Calculated properties

| Compound | Space group | System | Theory | Result |
|---|---|---|---|---|
| Sc<sub>2</sub>Pt<sub>4</sub>AlSi<sub>3</sub> | P-4m2 | - | GGA-PBEsol | density of states within about 0.4 eV of the Fermi level 0.513 states/eV per atom |
| La<sub>5</sub>In<sub>3</sub> | C2/c | neutral In monovacancy (next to 2 In and 8 La), periodic cell with 32 atoms | HSE12s | density of states within about 0.4 eV of the Fermi level 0.907 states/eV per atom |
| Hf<sub>2</sub>AlGe<sub>4</sub> | P-4m2 | substitutional Nb on the Hf site, 1 in every 8 substituted | r²SCAN | density of states within about 0.4 eV of the Fermi level 0.246 states/eV per atom |
| CaRu<sub>2</sub>BSi<sub>2</sub> | P4/mmm | - | r²SCAN | density of states within about 0.4 eV of the Fermi level 0.303 states/eV per atom |
| nickel trialuminide | Pnma | - | MVS | density of states within about 0.4 eV of the Fermi level 0.252 states/eV per atom |
| BaNi<sub>2</sub>Cu<sub>3</sub> | Cmcm | - | SCAN+rVV10 | density of states within about 0.4 eV of the Fermi level 0.718 states/eV per atom |
| In<sub>2</sub>Al | Fddd | neutral In monovacancy (13-fold site), periodic cell with 36 atoms | GGA-PBEsol | density of states within about 0.4 eV of the Fermi level 0.455 states/eV per atom |
| Ca<sub>3</sub>Pt<sub>6</sub>PdB<sub>2</sub> | C2/m | - | rVV10 | density of states within about 0.4 eV of the Fermi level 0.272 states/eV per atom |
| Pt<sub>2</sub>CuAl<sub>3</sub> | P-4m2 | substitutional Ge on the Al site (next to 4 Pt), 1 in every 12 substituted | optPBE-vdW | density of states within about 0.4 eV of the Fermi level 0.388 states/eV per atom |
| Ba<sub>2</sub>Ag<sub>4</sub>Zn<sub>3</sub>Ga | P-4m2 | neutral Ag monovacancy (site 1 of 3), periodic cell with 30 atoms | vdW-DF2 | density of states within about 0.4 eV of the Fermi level 0.551 states/eV per atom |
| Co<sub>3</sub>Ga | Fm-3m | substitutional Pd on the Co site (next to 8 Co), 1 in every 24 substituted | GGA-PBEsol | density of states within about 0.4 eV of the Fermi level 1.200 states/eV per atom; spin polarisation near the Fermi level -64.01 %; net spin moment of the cell 30.93 μB; largest spin moment on one atom 1.735 μB |
| Hf<sub>3</sub>Ge<sub>2</sub> | P4/mbm | substitutional Ru on the Ge site, 1 in every 12 substituted | HSE | density of states within about 0.4 eV of the Fermi level 0.503 states/eV per atom |
| MoSnSe<sub>4</sub> | Pmmn | - | rev-vdW-DF2 | density of states within about 0.4 eV of the Fermi level 0.480 states/eV per atom |
| Sc<sub>2</sub>Co<sub>2</sub>Si | C2/m | - | r²SCAN | density of states within about 0.4 eV of the Fermi level 0.873 states/eV per atom |
| Ta3Ru | Pm-3n | neutral N interstitial, 32-atom cell | r²SCAN | density of states within about 0.4 eV of the Fermi level 0.557 states/eV per atom |
| Ta3WMo4Ru4Pt4 | Immm | - | HISS | density of states within about 0.4 eV of the Fermi level 0.466 states/eV per atom; energy of mixing from WMoRuPt and TaMoRuPt in the Pmmm structure -6.946 meV/atom |